Relaxed structures from a DFT study of these cases:
- Fe on Ga's site with added H near the interface of Al2O3 on GaN(0001)
- Fe on Ga's site near the interface of Al2O3 on GaN(0001)

They can include metastable forms and reference structures, such as a clean host or a free molecule. Learned potentials proposed many of the starting structures, and made any amorphous part.

A periodic cell (Al52FeGa74H5N75O79, charge +2, net moment 4 μB), relaxed in r2SCAN:
286
Lattice="11.4785 0 0 -0.4415 11.47 0 -0.3313 -0.3754 23.6772" pbc="T T T"
N 7.855 5.502 0.045
N 0.791 10.09 0.046
N 8.734 2.463 0.111
N 2.521 4.012 0.073
N 10.947 4.792 0.127
N 6.534 0.176 0.231
N 0.331 1.693 0.189
N 4.743 6.269 0.175
N 6.959 8.558 0.158
N 3.9 9.367 0.192
N 1.678 7.068 0.261
N 10.04 7.837 0.303
N 9.15 10.894 0.29
Ga 5.156 1.489 0.659
Ga 2.155 2.202 0.683
Ga 7.348 3.742 0.664
Ga 4.307 4.471 0.74
Ga 2.542 10.633 0.733
Ga 8.294 0.739 0.841
Ga 10.468 3.015 0.757
Ga 1.22 5.246 0.792
Ga 9.568 6.008 0.799
Ga 6.55 6.754 0.767
Ga 3.476 7.577 0.814
Ga 0.336 8.361 0.832
Ga 5.664 9.832 0.817
Ga 10.962 11.343 0.787
Ga 8.678 9.089 0.882
N 5.184 1.447 2.661
N 2.109 2.21 2.665
N 10.497 2.979 2.716
N 7.393 3.733 2.675
N 4.304 4.495 2.712
N 1.224 5.271 2.747
N 6.525 6.792 2.735
N 2.538 10.629 2.713
N 10.95 11.383 2.743
N 8.283 0.698 2.776
N 9.607 6.021 2.761
N 3.43 7.567 2.764
N 0.348 8.335 2.784
N 8.719 9.094 2.816
N 5.644 9.86 2.764
Ga 3.432 0.949 3.319
Ga 0.352 1.712 3.335
Ga 5.638 3.22 3.318
Ga 2.548 3.982 3.345
Ga 7.833 5.5 3.349
Ga 4.76 6.274 3.346
Ga 6.504 0.191 3.354
Ga 8.723 2.491 3.357
Ga 10.937 4.753 3.373
Ga 1.67 7.045 3.386
Ga 10.049 7.805 3.38
Ga 6.948 8.571 3.395
Ga 3.867 9.362 3.355
Ga 0.793 10.123 3.376
Ga 9.171 10.891 3.379
N 6.516 0.183 5.315
N 3.423 0.948 5.293
N 0.348 1.708 5.305
N 8.738 2.471 5.323
N 5.64 3.228 5.289
N 2.538 3.991 5.314
N 10.938 4.75 5.336
N 7.842 5.518 5.31
N 4.754 6.293 5.309
N 6.958 8.589 5.347
N 3.86 9.36 5.324
N 9.179 10.883 5.342
N 1.651 7.052 5.371
N 10.061 7.811 5.367
N 0.78 10.117 5.356
Ga 11.377 -0.057 5.938
Ga 8.283 0.687 5.949
Ga 5.189 1.455 5.932
Ga 7.402 3.736 5.941
Ga 4.314 4.501 5.916
Ga 6.526 6.793 5.942
Ga 3.438 7.568 5.94
Ga 0.338 8.339 5.909
Ga 5.63 9.876 5.947
Ga 2.554 10.649 5.928
Ga 2.104 2.212 5.957
Ga 10.501 2.967 5.965
Ga 1.216 5.248 5.975
Ga 9.6 6.008 5.952
Ga 8.728 9.098 5.96
N -0.059 -0.068 7.913
N 8.305 0.657 7.91
N 5.185 1.447 7.885
N 2.101 2.197 7.927
N 10.514 2.947 7.934
N 7.412 3.721 7.896
N 4.315 4.508 7.865
N 9.586 5.98 7.906
N 6.544 6.81 7.892
N 3.432 7.569 7.895
N 8.746 9.088 7.918
N 5.608 9.884 7.901
N 2.527 10.656 7.904
N 1.212 5.227 7.95
N 0.329 8.275 8.043
Ga 8.736 2.443 8.546
Ga 5.637 3.232 8.505
Ga 2.585 3.966 8.546
Ga 4.784 6.287 8.492
Ga 6.949 8.611 8.521
Ga 6.513 0.198 8.559
Ga 3.448 0.972 8.591
Ga 0.355 1.713 8.638
Ga 10.899 4.736 8.593
Ga 7.82 5.499 8.564
Ga 1.752 6.952 8.582
Ga 9.927 7.72 8.594
Ga 3.862 9.343 8.554
Fe 0.829 10.276 8.611
Ga 9.182 10.861 8.587
H 0.356 8.517 9.049
N 5.631 3.247 10.427
N 4.781 6.317 10.41
N 6.984 8.666 10.446
N 6.492 0.246 10.499
N 3.403 0.918 10.532
N 8.744 2.441 10.479
N 2.604 3.969 10.501
N 7.811 5.527 10.522
N 10.065 7.742 10.536
N 3.85 9.367 10.475
N 0.815 9.985 10.516
N 9.23 10.873 10.517
N 0.35 1.626 10.62
N 10.875 4.735 10.558
N 1.698 7.017 10.555
Ga 1.223 5.196 11.024
Ga 7.391 3.71 11.056
Ga 4.382 4.551 11.08
Ga 6.509 6.864 11.087
Ga 3.495 7.579 11.102
Ga 8.766 9.104 11.112
Ga 5.635 9.926 11.08
Ga 8.28 0.667 11.187
Ga 5.155 1.52 11.179
Ga 2.131 2.209 11.213
Ga 10.471 2.922 11.164
Ga 2.562 10.611 11.22
Ga 9.527 6.001 11.302
Ga 0.331 8.193 11.316
Ga -0.523 11.281 11.313
H 8.338 0.558 12.714
O 1.106 5.021 12.844
O 6.586 7.401 12.836
O 4.773 1.934 12.943
O 7.316 3.344 12.866
O 4.792 4.78 12.91
O 3.887 7.516 12.89
O 9.084 8.95 12.923
O 5.312 10.021 12.879
O 1.836 2.441 13.032
O 10.397 2.998 13.083
O 9.038 6.126 13.14
O -0.23 10.68 13.062
O 2.543 10.814 13.075
O 0.232 7.827 13.171
Al 8.14 7.669 13.685
Al 5.606 3.3 13.755
Al 0.514 3.582 13.808
Al 5.295 8.41 13.824
Al 8.722 2.907 13.902
Al 4.053 6.071 13.917
Al 0.857 6.36 13.969
Al 4.143 10.932 13.966
Al 10.562 9.183 14.109
Al 1.136 11.115 14.319
Al 2.864 2.377 14.506
O 8.662 1.327 14.741
O -0.271 5.213 14.839
O 2.457 6.182 14.754
Al 9.354 5.737 14.933
O 6.967 8.639 14.852
O 5.557 0.489 15.015
O 4.132 3.583 14.984
O 4.252 9.445 14.979
O 5.09 6.876 15.062
O 9.651 7.634 15.098
O 3.082 0.702 15.172
O 0.429 0.763 15.18
O 6.67 2.983 15.219
O 8.976 4.026 15.186
O 0.696 9.589 15.219
O 9.441 10.258 15.21
O 1.39 3.117 15.343
Al 10.152 0.514 15.383
Al 7.043 1.182 15.602
O 7.537 5.961 15.647
Al 7.96 9.657 15.947
Al 6.505 7.334 16.137
Al 7.457 4.237 16.287
Al 4.527 0.849 16.511
Al 2.454 6.515 16.496
Al 0.641 2.001 16.642
O 7.269 11.112 16.571
Al 4.331 3.964 16.718
Al -0.129 5.119 16.652
Al 4.086 9.183 16.673
O 10.335 1.506 16.822
O 0.748 6.607 16.809
O 2.621 8.229 16.839
Al 0.965 9.026 16.88
O 9.744 5.839 16.954
Al 9.607 7.621 17.041
O 7.962 8.284 17.081
O 6.162 1.461 17.215
O 3.808 2.365 17.266
O 5.911 4.535 17.352
O 3.204 5.21 17.405
O 5.335 8.07 17.356
O 10.745 8.92 17.432
O 0.07 3.609 17.506
O 3.992 10.772 17.473
O 8.501 3.839 17.77
Al 9.532 2.465 18.034
Al 7.143 0.376 18.093
O 1.524 1.4 18.115
O 1.542 9.837 18.459
Al 9.053 5.371 18.704
O 8.495 1.193 18.767
Al 3.282 2.316 18.956
O 9.683 7.223 19
Al 5.069 7.686 19.069
Al 10.274 9.334 19.113
Al 1.538 -0.029 19.191
Al 5.881 4.643 19.183
O 5.909 10.803 19.265
O -0.629 11.044 19.299
Al 0.311 3.489 19.383
O 2.139 3.679 19.372
Al 2.918 5.329 19.376
O 4.638 6.017 19.41
O 1.652 6.647 19.433
O 3.742 8.82 19.435
O 8.684 10.134 19.374
Al 4.097 10.659 19.376
O 10.562 2.219 19.486
O 10.7 4.973 19.451
O 3.39 0.603 19.605
Al 1.935 8.451 19.65
Al 9.868 0.519 19.69
O 4.802 3.273 19.658
O 7.521 5.213 19.703
Al -0.213 6.68 19.83
O 6.495 8.1 19.945
Al 7.114 9.692 19.875
O 0.099 8.513 20.084
O 1.577 -0.287 21.136
O 6.723 2.085 21.345
O 0.525 3.63 21.314
O 3.032 5.155 21.304
O 3.975 10.626 21.336
O 9.328 0.642 21.421
Al 5.231 2.943 21.536
O 5.794 4.774 21.537
O 2.03 8.641 21.475
O 3.403 2.291 21.557
O 8.952 3.864 21.582
Al 7.591 5.136 21.64
O 10.776 6.326 21.568
O 7.237 9.763 21.647
Al 3.159 0.462 21.668
O 8.015 6.923 21.734
Al 2.229 3.65 21.849
O 4.826 7.645 21.751
O 10.024 9.269 21.759
Al 0.469 9.591 21.764
Al 8.339 2.139 21.895
Al 10.598 4.525 21.915
Al 6.626 8.073 21.888
Al 4.47 5.901 21.985
Al 3.657 9.003 22.006
Al 9.62 7.533 22.149
Al 8.761 10.485 22.142
H -0.025 1.295 22.844
H 6.239 -0.231 22.886
H 1.344 6.723 22.917
N 3.087 0.515 23.652
N 5.256 2.869 23.653

A periodic cell (Al52FeGa74H5N75O79, charge +2, net moment 4 μB), relaxed in r2SCAN:
286
Lattice="11.4785 0 0 -0.4415 11.47 0 -0.3313 -0.3754 23.6772" pbc="T T T"
N 7.858 5.501 0.043
N 0.793 10.091 0.04
N 8.736 2.462 0.112
N 2.522 4.008 0.075
N 10.949 4.79 0.124
N 6.536 0.176 0.233
N 0.333 1.691 0.191
N 4.745 6.268 0.172
N 6.96 8.557 0.155
N 3.901 9.367 0.189
N 1.681 7.066 0.253
N 10.041 7.837 0.298
N 9.152 10.894 0.287
Ga 5.155 1.488 0.663
Ga 2.156 2.198 0.691
Ga 7.349 3.742 0.666
Ga 4.307 4.471 0.742
Ga 2.542 10.631 0.736
Ga 8.297 0.737 0.844
Ga 10.472 3.013 0.761
Ga 1.221 5.246 0.792
Ga 9.572 6.008 0.798
Ga 6.551 6.754 0.766
Ga 3.477 7.577 0.813
Ga 0.339 8.361 0.827
Ga 5.665 9.831 0.819
Ga 10.964 11.34 0.79
Ga 8.681 9.089 0.882
N 5.182 1.443 2.664
N 2.11 2.204 2.672
N 10.502 2.974 2.72
N 7.394 3.731 2.674
N 4.304 4.492 2.711
N 1.226 5.267 2.742
N 6.528 6.789 2.732
N 2.538 10.624 2.71
N 10.953 11.376 2.742
N 8.286 0.694 2.778
N 9.611 6.018 2.755
N 3.433 7.566 2.759
N 0.353 8.333 2.77
N 8.722 9.094 2.812
N 5.645 9.857 2.763
Ga 3.431 0.937 3.334
Ga 0.353 1.699 3.35
Ga 5.639 3.216 3.322
Ga 2.547 3.977 3.35
Ga 4.762 6.273 3.348
Ga 6.506 0.187 3.358
Ga 8.726 2.487 3.361
Ga 10.941 4.75 3.377
Ga 7.839 5.499 3.352
Ga 1.67 7.045 3.388
Ga 10.058 7.804 3.384
Ga 6.954 8.569 3.397
Ga 3.867 9.359 3.365
Ga 0.795 10.112 3.392
Ga 9.179 10.886 3.389
N 6.516 0.182 5.314
N 3.42 0.934 5.306
N 0.345 1.691 5.32
N 8.738 2.471 5.322
N 5.64 3.224 5.289
N 2.537 3.985 5.315
N 10.94 4.748 5.337
N 7.845 5.517 5.308
N 4.755 6.291 5.307
N 1.657 7.045 5.349
N 10.063 7.808 5.346
N 6.962 8.588 5.345
N 3.86 9.359 5.329
N 0.781 10.105 5.349
N 9.185 10.882 5.349
Ga 8.284 0.685 5.95
Ga 5.185 1.45 5.937
Ga 7.402 3.739 5.942
Ga 4.312 4.5 5.916
Ga 6.526 6.794 5.942
Ga 3.43 7.565 5.943
Ga 5.632 9.872 5.949
Ga 11.389 -0.083 5.978
Ga 2.102 2.205 5.963
Ga 10.503 2.965 5.968
Ga 1.219 5.258 5.979
Ga 9.606 6.021 5.955
Ga 0.34 8.325 5.986
Ga 8.739 9.09 5.962
Ga 2.538 10.631 5.969
N 8.295 0.666 7.907
N 5.176 1.447 7.886
N 2.097 2.2 7.93
N 10.517 2.947 7.934
N 7.414 3.735 7.894
N 4.312 4.509 7.862
N 9.604 6.014 7.908
N 6.54 6.81 7.888
N 3.424 7.57 7.895
N 8.761 9.085 7.917
N 5.626 9.881 7.899
N 2.506 10.626 7.946
N -0.061 -0.108 7.964
N 1.214 5.258 7.954
N 0.345 8.333 7.97
Ga 8.735 2.45 8.537
Ga 5.636 3.233 8.496
Ga 2.578 3.978 8.539
Ga 4.773 6.292 8.486
Ga 6.973 8.606 8.511
Ga 3.871 9.345 8.536
Ga 6.509 0.199 8.55
Ga 3.43 0.945 8.579
Ga 0.356 1.687 8.621
Ga 10.904 4.748 8.576
Ga 7.839 5.521 8.554
Ga 1.69 7.04 8.574
Ga 10.046 7.774 8.581
Ga 9.176 10.866 8.567
Fe 0.783 10.089 8.662
N 5.631 3.253 10.418
N 4.784 6.315 10.405
N 7.001 8.659 10.439
N 6.478 0.247 10.495
N 3.406 0.929 10.528
N 8.737 2.45 10.473
N 2.61 3.957 10.497
N 10.875 4.752 10.549
N 7.808 5.526 10.513
N 1.717 6.991 10.549
N 10.051 7.731 10.529
N 3.883 9.356 10.468
N 9.188 10.883 10.511
N 0.34 1.666 10.616
N 0.828 9.976 10.767
Ga 7.385 3.718 11.048
Ga 1.234 5.178 11.01
Ga 10.455 2.959 11.149
Ga 4.383 4.554 11.072
Ga 6.511 6.863 11.075
Ga 3.501 7.575 11.096
Ga 8.773 9.099 11.104
Ga 5.662 9.914 11.066
Ga 8.248 0.684 11.18
Ga 5.156 1.534 11.17
Ga 2.135 2.21 11.218
Ga 2.671 10.632 11.22
Ga 11.271 -0.054 11.312
Ga 9.514 5.999 11.288
Ga 0.309 8.069 11.261
H 0.67 10.083 11.826
H 8.336 0.589 12.708
O 1.103 5.016 12.836
O 6.596 7.397 12.827
O 4.781 1.942 12.934
O 7.314 3.355 12.862
O 4.787 4.782 12.905
O 3.892 7.514 12.887
O 9.097 8.958 12.919
O 5.339 10.007 12.87
O 1.83 2.436 13.039
O -0.204 10.707 13.042
O 10.389 2.999 13.074
O 9.042 6.13 13.136
O 2.577 10.831 13.088
O 0.235 7.825 13.16
Al 5.604 3.308 13.748
Al 8.148 7.673 13.674
Al 0.503 3.584 13.803
Al 5.308 8.392 13.815
Al 8.715 2.909 13.895
Al 4.049 6.069 13.915
Al 0.855 6.358 13.96
Al 4.182 10.906 13.953
Al 10.568 9.175 14.112
Al 1.157 11.154 14.344
Al 2.851 2.398 14.52
O 8.652 1.33 14.74
O -0.277 5.215 14.831
O 2.452 6.184 14.751
O 6.976 8.633 14.846
Al 9.352 5.737 14.928
O 5.538 0.495 15.013
O 4.126 3.595 14.985
O 4.273 9.434 14.976
O 5.097 6.868 15.055
O 9.662 7.637 15.095
O 3.045 0.731 15.204
O 0.409 0.779 15.17
O 6.663 2.986 15.216
O 8.976 4.024 15.183
O 0.7 9.611 15.211
O 9.443 10.26 15.201
O 1.373 3.134 15.347
Al 10.137 0.517 15.389
Al 7.031 1.186 15.598
O 7.541 5.959 15.644
Al 7.963 9.654 15.942
Al 6.51 7.33 16.132
Al 7.458 4.236 16.285
Al 4.511 0.853 16.511
Al 2.446 6.516 16.494
Al 0.631 2.002 16.643
Al -0.133 5.109 16.644
O 7.266 11.111 16.561
Al 4.334 3.973 16.719
Al 4.088 9.178 16.669
O 10.326 1.496 16.832
O 0.745 6.59 16.817
O 2.613 8.234 16.826
Al 0.97 9.051 16.878
O 9.742 5.838 16.95
Al 9.615 7.62 17.037
O 7.969 8.283 17.076
O 6.155 1.457 17.21
O 3.809 2.375 17.269
O 5.914 4.539 17.352
O 3.209 5.218 17.405
O 5.336 8.065 17.351
O 10.751 8.924 17.426
O 0.052 3.601 17.508
O 3.986 10.77 17.465
O 8.499 3.839 17.769
Al 9.531 2.467 18.039
Al 7.142 0.375 18.087
O 1.517 1.4 18.11
O 1.545 9.845 18.457
Al 9.055 5.372 18.7
O 8.489 1.193 18.767
Al 3.291 2.323 18.962
O 9.689 7.226 18.994
Al 5.07 7.685 19.066
Al 10.273 9.332 19.11
Al 1.536 -0.023 19.192
Al 5.885 4.645 19.185
O 5.906 10.801 19.257
O -0.63 11.043 19.299
Al 0.31 3.487 19.384
O 2.138 3.682 19.366
Al 2.919 5.331 19.375
O 4.639 6.017 19.413
O 1.655 6.65 19.434
O 3.742 8.82 19.426
O 8.682 10.134 19.366
Al 4.094 10.66 19.369
O 10.559 2.218 19.491
O 10.7 4.973 19.45
O 3.391 0.606 19.599
Al 1.936 8.453 19.647
Al 9.865 0.518 19.688
O 4.807 3.274 19.66
O 7.525 5.215 19.702
Al -0.209 6.68 19.826
O 6.496 8.101 19.941
Al 7.113 9.694 19.872
O 0.102 8.515 20.079
O 1.578 -0.283 21.133
O 6.724 2.084 21.348
O 0.527 3.63 21.312
O 3.033 5.153 21.303
O 3.975 10.626 21.33
O 9.327 0.641 21.42
Al 5.233 2.943 21.537
O 5.797 4.774 21.536
O 2.032 8.645 21.471
O 3.404 2.291 21.553
O 8.953 3.863 21.581
Al 7.593 5.136 21.639
O 10.778 6.327 21.564
O 7.237 9.764 21.643
Al 3.16 0.462 21.668
O 8.016 6.923 21.731
O 4.826 7.646 21.748
O 10.024 9.269 21.753
Al 0.47 9.594 21.761
Al 8.341 2.139 21.895
Al 2.23 3.649 21.851
Al 10.6 4.525 21.912
Al 6.627 8.073 21.885
Al 4.472 5.901 21.981
Al 3.658 9.005 22.005
Al 9.622 7.533 22.145
Al 8.762 10.485 22.141
H -0.021 1.294 22.846
H 6.24 -0.229 22.888
H 1.348 6.719 22.909
N 3.088 0.514 23.652
N 5.257 2.868 23.653

A periodic cell (Al52FeGa74H5N75O79, charge +1, net moment 1 μB), relaxed in r2SCAN:
286
Lattice="11.4785 0 0 -0.4415 11.47 0 -0.3313 -0.3754 23.6772" pbc="T T T"
N 7.859 5.501 0.039
N 0.793 10.091 0.035
N 8.738 2.461 0.11
N 2.524 4.009 0.075
N 10.951 4.79 0.124
N 6.537 0.175 0.23
N 0.335 1.691 0.188
N 4.746 6.268 0.171
N 6.961 8.557 0.151
N 3.903 9.367 0.188
N 1.683 7.065 0.25
N 10.042 7.836 0.294
N 9.153 10.892 0.285
Ga 5.158 1.487 0.666
Ga 2.157 2.199 0.694
Ga 7.352 3.741 0.669
Ga 4.31 4.47 0.746
Ga 2.544 10.631 0.737
Ga 8.298 0.736 0.846
Ga 10.473 3.012 0.763
Ga 1.223 5.245 0.796
Ga 9.573 6.007 0.8
Ga 6.554 6.753 0.769
Ga 3.479 7.576 0.815
Ga 0.341 8.359 0.827
Ga 5.667 9.831 0.822
Ga 10.965 11.341 0.79
Ga 8.682 9.087 0.883
N 5.184 1.445 2.661
N 2.112 2.205 2.669
N 10.502 2.975 2.718
N 7.395 3.732 2.673
N 4.306 4.492 2.711
N 1.227 5.267 2.742
N 6.53 6.789 2.731
N 2.541 10.626 2.705
N 10.953 11.378 2.736
N 8.287 0.695 2.776
N 9.612 6.018 2.754
N 3.435 7.565 2.756
N 0.354 8.332 2.765
N 8.723 9.093 2.809
N 5.648 9.857 2.761
Ga 3.432 0.94 3.331
Ga 0.354 1.701 3.347
Ga 5.64 3.218 3.324
Ga 4.762 6.274 3.349
Ga 6.507 0.188 3.358
Ga 8.726 2.488 3.361
Ga 2.548 3.979 3.351
Ga 10.942 4.751 3.378
Ga 7.839 5.5 3.353
Ga 1.672 7.046 3.387
Ga 10.059 7.805 3.382
Ga 6.955 8.57 3.398
Ga 3.868 9.36 3.362
Ga 0.795 10.114 3.385
Ga 9.178 10.887 3.387
N 6.519 0.181 5.313
N 3.423 0.935 5.301
N 0.348 1.692 5.314
N 8.741 2.469 5.322
N 5.643 3.223 5.291
N 2.539 3.984 5.316
N 10.943 4.747 5.338
N 7.849 5.516 5.31
N 4.759 6.289 5.308
N 1.662 7.044 5.344
N 10.066 7.808 5.342
N 6.966 8.587 5.345
N 3.864 9.357 5.322
N 0.784 10.105 5.334
N 9.186 10.88 5.343
Ga 8.289 0.682 5.948
Ga 5.187 1.447 5.935
Ga 7.407 3.736 5.942
Ga 4.316 4.498 5.915
Ga 6.531 6.792 5.941
Ga 3.434 7.564 5.94
Ga 5.634 9.869 5.946
Ga 11.393 -0.085 5.966
Ga 2.105 2.203 5.961
Ga 10.508 2.961 5.967
Ga 1.224 5.259 5.976
Ga 9.611 6.021 5.954
Ga 0.346 8.326 5.974
Ga 8.744 9.09 5.96
Ga 2.541 10.628 5.952
N -0.045 -0.12 7.945
N 8.302 0.663 7.908
N 5.171 1.44 7.888
N 2.097 2.2 7.93
N 10.523 2.942 7.936
N 7.418 3.734 7.895
N 4.314 4.508 7.864
N 9.615 6.021 7.909
N 6.544 6.81 7.889
N 3.428 7.569 7.895
N 8.764 9.087 7.917
N 5.623 9.88 7.899
N 2.492 10.617 7.925
N 1.215 5.265 7.955
N 0.359 8.357 7.957
Ga 6.513 0.198 8.545
Ga 8.738 2.448 8.534
Ga 5.636 3.231 8.492
Ga 2.576 3.98 8.535
Ga 7.844 5.523 8.549
Ga 4.774 6.293 8.482
Ga 6.974 8.61 8.505
Ga 3.864 9.349 8.531
Fe 0.789 10.097 8.549
Ga 3.421 0.941 8.576
Ga 0.358 1.676 8.623
Ga 10.906 4.746 8.572
Ga 1.69 7.051 8.571
Ga 10.054 7.787 8.579
Ga 9.189 10.867 8.566
N 5.634 3.252 10.417
N 4.785 6.315 10.405
N 7.002 8.658 10.438
N 6.485 0.245 10.493
N 3.408 0.929 10.529
N 8.739 2.447 10.473
N 2.609 3.956 10.499
N 10.877 4.744 10.549
N 7.81 5.524 10.512
N 1.714 6.993 10.549
N 10.053 7.73 10.529
N 3.88 9.359 10.467
N 9.201 10.881 10.513
N 0.345 1.65 10.621
N 0.825 9.973 10.864
Ga 7.389 3.714 11.044
Ga 1.234 5.181 11.005
Ga 10.463 2.944 11.144
Ga 4.384 4.553 11.066
Ga 6.514 6.863 11.069
Ga 3.499 7.576 11.089
Ga 8.777 9.1 11.097
Ga 5.661 9.914 11.057
Ga 8.261 0.676 11.174
Ga 5.161 1.529 11.163
Ga 2.134 2.207 11.217
Ga 2.658 10.631 11.214
Ga 11.314 -0.103 11.307
Ga 9.518 5.997 11.28
Ga 0.311 8.087 11.254
H 0.741 10.039 11.917
H 8.33 0.592 12.705
O 1.1 5.023 12.835
O 6.596 7.394 12.826
O 4.796 1.936 12.931
O 7.316 3.362 12.864
O 4.778 4.778 12.906
O 3.89 7.513 12.885
O 9.093 8.966 12.92
O 5.343 10.001 12.867
O 1.831 2.444 13.046
O 10.389 3 13.076
O 9.041 6.133 13.134
O -0.243 10.741 13.104
O 2.578 10.846 13.099
O 0.229 7.835 13.166
Al 5.603 3.307 13.742
Al 8.151 7.677 13.668
Al 0.499 3.591 13.799
Al 5.308 8.386 13.808
Al 8.718 2.907 13.891
Al 4.041 6.068 13.912
Al 4.188 10.899 13.943
Al 0.847 6.366 13.954
Al 10.565 9.198 14.107
Al 1.149 11.168 14.354
Al 2.836 2.41 14.535
O 8.647 1.331 14.744
O -0.285 5.223 14.829
O 2.444 6.191 14.752
O 6.973 8.63 14.847
Al 9.346 5.738 14.923
O 5.527 0.49 15.014
O 4.121 3.597 14.99
O 4.272 9.429 14.973
O 5.093 6.863 15.053
O 9.654 7.638 15.098
O 0.409 0.791 15.198
O 3.03 0.751 15.226
O 6.655 2.986 15.218
O 8.973 4.023 15.182
O 0.706 9.624 15.225
O 9.438 10.259 15.22
Al 10.135 0.518 15.389
O 1.359 3.15 15.354
Al 7.021 1.185 15.596
O 7.535 5.954 15.646
Al 7.955 9.652 15.947
Al 6.505 7.326 16.128
Al 7.455 4.233 16.286
Al 4.497 0.855 16.51
Al 2.437 6.512 16.496
Al -0.142 5.099 16.64
O 7.25 11.106 16.561
Al 0.62 2.001 16.65
Al 4.335 3.973 16.723
Al 4.082 9.175 16.665
O 10.311 1.489 16.84
O 0.743 6.567 16.838
O 2.604 8.233 16.831
Al 0.971 9.07 16.886
O 9.737 5.837 16.953
Al 9.615 7.621 17.031
O 7.965 8.279 17.079
O 6.146 1.457 17.209
O 3.805 2.379 17.28
O 5.332 8.062 17.348
O 5.914 4.537 17.359
O 3.212 5.221 17.406
O 10.755 8.92 17.431
O 0.033 3.593 17.511
O 3.98 10.767 17.461
O 8.495 3.839 17.77
Al 9.525 2.468 18.043
Al 7.134 0.376 18.085
O 1.503 1.404 18.122
O 1.547 9.853 18.465
Al 9.054 5.374 18.7
O 8.48 1.193 18.77
Al 3.296 2.329 18.975
O 9.689 7.23 18.997
Al 5.068 7.685 19.064
Al 10.267 9.323 19.116
Al 1.53 -0.018 19.2
Al 5.886 4.646 19.193
O 5.9 10.8 19.256
O -0.635 11.037 19.305
Al 0.307 3.483 19.385
O 2.135 3.686 19.36
O 10.7 4.973 19.447
Al 2.919 5.332 19.376
O 4.64 6.018 19.411
O 1.659 6.651 19.44
O 3.741 8.819 19.42
O 8.675 10.133 19.355
Al 4.087 10.659 19.367
O 10.552 2.216 19.497
O 3.39 0.608 19.597
Al 1.936 8.454 19.649
Al 9.858 0.513 19.685
O 4.808 3.276 19.665
O 7.527 5.217 19.704
Al -0.207 6.678 19.824
O 6.495 8.101 19.937
Al 7.109 9.694 19.87
O 0.105 8.513 20.078
O 1.577 -0.28 21.134
O 6.728 2.088 21.342
O 0.528 3.631 21.31
O 3.035 5.151 21.302
O 3.972 10.625 21.326
O 9.322 0.637 21.416
O 3.4 2.292 21.546
Al 5.236 2.944 21.55
O 5.798 4.777 21.531
O 2.034 8.649 21.47
O 8.956 3.863 21.58
Al 7.596 5.136 21.648
O 10.778 6.325 21.561
O 7.236 9.764 21.639
Al 3.159 0.462 21.674
O 8.016 6.925 21.727
O 4.825 7.646 21.743
O 10.021 9.268 21.743
Al 0.47 9.595 21.764
Al 8.342 2.138 21.898
Al 2.229 3.651 21.859
Al 10.601 4.524 21.918
Al 6.627 8.073 21.888
Al 4.472 5.901 21.985
Al 3.659 9.006 22.01
Al 9.622 7.532 22.145
Al 8.76 10.483 22.143
H -0.019 1.296 22.843
H 6.243 -0.23 22.886
H 1.35 6.716 22.907
N 3.09 0.515 23.649
N 5.258 2.868 23.648
